transition-state theory on r²SCAN+rVV10 run on NH2/NH-terminated amorphous Si3N4 (4.3 NH2/nm², 4.3 NH/nm²), reaction [C5H7O2]* + Mo(MeCp)(CO)2(NO) → [C5H7O2]Mo(MeCp)(CO)(NO)* + CO (Mo(MeCp)(CO)2(NO) = dicarbonyl(methylcyclopentadienyl)(nitrosyl)molybdenum) at a full inhibitor layer of acetylacetone (enol) (bound by Hacac + NH2* → C5H7O2* + NH3; 3.4 per nm²), less one molecule per cell,, A = 1.16 nm², P = 10 Pa (remark: not checked against measurements; its edge-sharing tetrahedra may be unusually reactive; one patch of a glass that a learned potential made; the slab has a lower form; with estimated vibrations) finished: Arrhenius activation energy for desorption of the gaseous product at 250 °C = 0.19 eV, log10 of the pre-exponential of the product desorption step in s⁻¹ at 250 °C = 13.8, common logarithm of k_des in s⁻¹ for the volatile product at 250 °C = 11.9
transition-state theory on HSE06-D3(BJ)//r²SCAN+rVV10 run on methylated amorphous SiO2 (a model of SiOCH), with 2.8 Si-CH3 and 1.4 OH per nm², reaction OH* + nPrCOOH → C4H7O2* + H2O (nPrCOOH = butanoic acid), 1.45 nm² cell, gas at 10 Pa (remark: not checked against measurements; one patch of a glass that a learned potential made; the slab may have a lower form) finished: Arrhenius activation energy for desorption of the gaseous product at 250 °C = 0.29 eV, common logarithm of k_des in s⁻¹ for the volatile product at 250 °C = 11.9
transition-state theory on optB88-vdW//r²SCAN+rVV10 run on amorphous Ta2O5 with 4.7 OH per nm², reaction AcOH* → AcOH at a full inhibitor layer of acetic acid (bound by AcOH + OH* → C2H3O2* + H2O; 3.9 per nm²), 1.27 nm² cell (remark: r2SCAN+rVV10 missed its lab check on layers' densities and losses; one patch of a glass that a learned potential made; the slab has a lower form; with estimated vibrations) finished: Arrhenius activation energy for desorption of the gaseous product at 250 °C = 0.50 eV, common logarithm of k_des in s⁻¹ for the volatile product at 250 °C = 11.5
transition-state theory on ωB97M-V//r²SCAN+rVV10 run on m-ZrO2(-111) hydroxylated with 4.5 bridging OH nm⁻², reaction O-H* + Ru(EtCp)(NC4H4) → O-Ru(EtCp)* + pyrrole (Ru(EtCp)(NC4H4) = (ethylcyclopentadienyl)(pyrrolyl)ruthenium), A = 1.33 nm², P = 10 Pa (remark: not checked against measurements) finished: Arrhenius activation energy for desorption of the gaseous product at 250 °C = 1.07 eV, common logarithm of k_des in s⁻¹ for the volatile product at 250 °C = 6.3
transition-state theory on r²SCAN+rVV10 run on amorphous TiO2 with 4.1 OH/nm², reaction O-H* + Ru(EtCp)2 → O-Ru(EtCp)* + EtCpH (Ru(EtCp)2 = bis(ethylcyclopentadienyl)ruthenium) at a full inhibitor layer of acetic acid (bound by AcOH + OH* → C2H3O2* + H2O; 4.1 per nm²), less one molecule per cell,, A = 1.46 nm², P = 10 Pa (remark: not checked against measurements; one patch of a glass that a learned potential made; the separated products may be too high; with estimated vibrations) finished: Arrhenius activation energy for desorption of the gaseous product at 250 °C = 1.83 eV, log10 of the pre-exponential of the product desorption step in s⁻¹ at 250 °C = 18.3, common logarithm of k_des in s⁻¹ for the volatile product at 250 °C = 0.6
transition-state theory on HSE06-D3(BJ)//r²SCAN+rVV10 run on amorphous HfO2 with 6.7 OH per nm², reaction C6H15OSi* + H* → C6H16OSi at a full inhibitor layer of butyl(dimethylamino)dimethylsilane (bound by SiMe2(nBu)(NMe2) + H* → SiC6H15* + C2H7N; 2.5 per nm²), 1.19 nm² cell (remark: r2SCAN+rVV10 missed its lab check on layers' densities and losses; one patch of a glass that a learned potential made; other bonds change too) finished: Arrhenius activation energy for desorption of the gaseous product at 250 °C = 1.47 eV, common logarithm of k_des in s⁻¹ for the volatile product at 250 °C = 6.0
transition-state theory on rev-vdW-DF2//r²SCAN+rVV10 run on amorphous Al2O3 with 7.2 OH/nm², reaction [C5H7O2]* + Mo(C6H6)2 → [C5H7O2]Mo(C6H6)* + C6H6 at a full inhibitor layer of acetylacetone (enol) (bound by Hacac + OH* → C5H7O2* + H2O; 3.6 per nm²), less one molecule per cell,, A = 1.11 nm², P = 10 Pa (remark: not checked against measurements; one patch of a glass that a learned potential made; the slab has a lower form; with estimated vibrations) finished: Arrhenius activation energy for desorption of the gaseous product at 250 °C = 0.28 eV, common logarithm of k_des in s⁻¹ for the volatile product at 250 °C = 12.7
transition-state theory on r²SCAN+rVV10 run on bare Cu(111) slab, reaction C6H4N3* + H2 → benzotriazole + H* at a full inhibitor layer of benzotriazole (bound by benzotriazole → C6H4N3* + ½ H2; 4.7 per nm²), A = 1.48 nm², P = 10 Pa (remark: this method missed its lab check on layers' densities and losses; other bonds change too) finished: Arrhenius activation energy for desorption of the gaseous product at 250 °C = 1.35 eV, log10 of the pre-exponential of the product desorption step in s⁻¹ at 250 °C = 18.2, common logarithm of k_des in s⁻¹ for the volatile product at 250 °C = 5.3